DFT results

orthorhombic Mg2STe2Zn (No. 36) | HSE06 | magnetic moment 0.00 Bohr magnetons per atom